Computed values

oxygen vacancy with incorporated hydrogen near the interface between amorphous ZrO2 and the amorphous Al2O3 beneath it, 0.9 Å into the amorphous Al2O3 from interface 1 by TASK (remark: one site in one model; a nearby site is lower; a lower state of another sort isn't counted; the same calculation in HSE06 missed its lab check) => defect level (+1/0) above EV of a-ZrO2 4.33 eV
oxygen vacancy near the a-ZrO2/a-SiO2 interface, 2.7 Å into the amorphous SiO2 from interface 2, at a site bonded to 2 Si by HSE06 (remark: one site in one model; not converged with the cell's size; this method missed its lab check) => defect level (+2/0) above EV of a-ZrO2 2.98 eV, EC − Et (+2/0, a-ZrO2) 2.08 eV, defect level (+2/0) above EV of a-SiO2 3.47 eV, EC − Et (+2/0, a-SiO2) 4.01 eV